Simulation summary

* BiSb3STe5 [Cm, #8], neutral Vac_Te defect (site 3 of 5), supercell of 30 atoms: PBE0@PBE theoretical widest gap near the Fermi level 0.866 eV, theoretical gap between filled and empty levels 0.866 eV
* InSc3O6 [R3]: MACE-MPA-0 (machine-learned potential) energy of formation -3.2 eV/atom
* PbSnI4 [P2/m], sheet, 1 layer: HSE06@PBE theoretical band gap 2.8 eV
* Pt3SSe3Te2 [P3m1], neutral Pt vacancy (next to 6 Se), 36-atom cell: PBE+D3(BJ) density of states within about 0.4 eV of the Fermi level 0.380 states/eV per atom